Simulation summary

When ordered W$_{0.75}$Mo$_{0.25}$Se$_{2}$ (space group #6) is calculated with PBE (remark: doubtful: it includes the strain energy of another functional's geometry), the formation enthalpy is -0.47 eV per atom.